First-principles data

Crystal & Space group & Theory & Real relative permittivity (n² − k²) at 633 nm & Absorptive part ε_2 of the complex permittivity for 633 nm light \\
\hline
hexagonal HoZnIn & P63/mmc & r²SCAN & -2.0 & 12 \\
hexagonal CaPd2Sn & P63/mmc & r²SCAN & -3.2 & 6.2 \\
tetragonal Pt9Zn2Sn & P4/mmm & r²SCAN & 3.1 & 39 \\
tetragonal MgZr & P4/nmm & r²SCAN & -5.4 & 28 \\
orthorhombic MgRuGa & Amm2 & r²SCAN & 1.0 & 18 \\
Ca2PdSi2 & P4/mbm & r²SCAN & 4.3 & 16 \\
Au2NbGa & P4/mmm & r²SCAN & -3.2 & 23 \\
orthorhombic Ta2Nb3Mo & Cmmm & r²SCAN & -1.3 & 21 \\
tetragonal CaPdPtGe2 & P4/nmm & r²SCAN & -13 & 13 \\
hexagonal Mg6RhGa2 & P-62m & r²SCAN & -19 & 28 \\
orthorhombic DyPd2Ge & Pnma & r²SCAN & 3.2 & 24 \\
monoclinic Ho2OsGe2 & C2/m & r²SCAN & 6.8 & 15 \\
Sr3Ag7Ga2 & R-3m & r²SCAN & -16 & 11 \\
tetragonal MgZrMo & P4/nmm & r²SCAN & 0.90 & 23 \\
hexagonal LaNiRh & P-6m2 & r²SCAN & 2.8 & 28 \\
rhombohedral Ni2PdSn4 & R-3m & r²SCAN & 1.4 & 21 \\
CaCu4Zn8 & I4/mmm & r²SCAN & -18 & 14 \\
monoclinic MoRhPt6 & C2/m & r²SCAN & -25 & 39 \\
monoclinic Nb5In2 & C2/m & r²SCAN & 0.68 & 25 \\
monoclinic Pd8AuIn2 & C2/m & r²SCAN & -8.2 & 17 \\
orthorhombic Fe2AlB2 & Cmmm & r²SCAN & 8.5 & 16 \\
tetragonal CaIn6Ga & P4/mmm & r²SCAN & -35 & 19 \\
Pd3PtAu2 & P4/mmm & r²SCAN & -13 & 18 \\
cubic SrMg3 & Fm-3m & r²SCAN & -12 & 21 \\
cubic BaPdGa & P213 & r²SCAN & 2.5 & 21 \\
cubic RhPdZnGa & F-43m & r²SCAN & -1.5 & 14 \\
tetragonal YIrC & P42/mmc & r²SCAN & -1.3 & 16 \\
rhombohedral Y2Ni3Rh & R-3m & r²SCAN & -1.4 & 26 \\
tetragonal LiPaIr & P4/nmm & r²SCAN & 7.9 & 13 \\
trigonal ScMg3Zn8 & P3m1 & r²SCAN & -8.8 & 28 \\
NbNiRuGa & I-4m2 & r²SCAN & 9.4 & 34 \\
hexagonal Mo12P7 & P-6 & r²SCAN & 0.55 & 29 \\